- cubic Y₂O₃ (Ia-3, no. 206), F_O-F_O pair, charge +1, spin 1/2, about C1 symmetry, nucleus: Y with 5 O at 2.21 to 2.35 Å and 1 F at 2.49 Å, 4.07 Å from the atom with the most spin, mean of 2 alike: HSE06 hybrid DFT (remark: this charge is never the stable one) Voronoi spin population of the atom 0.131 electrons, atomic s spin population ρs (PAW sphere) 0.007 electrons, local p-channel spin population (PAW-sphere projection) 0.024 electrons, Nd↑ − Nd↓ in the atom's PAW sphere 0.056 electrons, atomic f spin population ρf (PAW sphere) 0.004 electrons